DFT results

- ordered Mg₀.₇₅Zn₀.₂₅Se [Pm-3m]: GGA-PBE (remark: doubtful: the cell and its end members may not have kept one structure) energy of mixing ΔE_mix (reference states: MgSe and ZnSe, both in space group Fm-3m) 7.887 meV per atom